Computed values

* TiCl3 in R-3, under 3 GPa: r2SCAN+D3(BJ) a 5.836 Å, unit-cell parameter c 16.68 Å, crystallographic density Dx 3.123 g cm⁻³, average nearest-neighbor distance ⟨dNN⟩ 2.388 Å, avg. NN distance at the Ti site (6 neighbors) 2.389 Å [measured: TiCl3 (α, BiI3 type, R-3) at ambient pressure: a = 6.12, c = 17.5 Å; TiCl3 (α, R-3) at ambient pressure: density 2.66 g/cm³ (293 K, pycnometry)]
* CsAuS2 in P4/mbm: BEEF-vdW (remark: doubtful) mh* (harmonic average over directions) 1.379 m_0
* LaNbO4 in P2/c: DFT (r2SCAN) lowest q = 0 optical phonon frequency ν_opt (minus sign if imaginary) 109.5 1/cm, mean high-frequency relative permittivity 4.558, direction-averaged n(0) 2.135 [measured: LaNbO4 (C2/c): refractive index 2.105 (at 589 nm, middle principal value)]
* CoCuAu8 in Cmmm: HSEsol (remark: not the ground state; doubtful) volume 16.0 A^3/atom
* NbFe5 in F-43m, under 6 GPa: DFT (PBEsol) lowest q = 0 optical phonon frequency ν_opt (minus sign if imaginary) 163.5 1/cm
* MgTiAuAg in F-43m: PET-MAD-S 1.6 (machine-learned potential) lowest q = 0 optical phonon frequency ν_opt (minus sign if imaginary) 77.86 1/cm
* YHBrI in R3m: HSE06+D3(BJ) volume 23.1 A^3/atom
* NaBa2AgBr6 in R3, under 2 GPa: DD-r2SCANH calculated VBM–CBM gap 5.54 eV
* In2ScGaN4 in R3m: AM05 calculated VBM–CBM gap 1.20 eV
* Lu2Si2O7 in Fd-3m: DFT (PBEsol) C44 138.6 GPa, νH 0.250, vL (polycrystal) 7.415 km s⁻¹, isotropic aggregate VS 4.280 km s⁻¹, Debye characteristic temperature from elastic data 661.9 K
* Pd5SnSe2 in I4/mmm, +1.5% biaxial strain in the (001) plane: HSE06+D3(BJ) density of states within about 0.2 eV of the Fermi energy 0.339 states/eV per atom, strain energy 3.537 meV/atom, average in-plane normal stress (+ tensile, − compressive) 2.053 GPa
* SbNO in I212121: DFT (r2SCAN) (remark: doubtful: two programs disagree under PBEsol) mean linear expansion coefficient α at 300 K 3.688 ppm/°C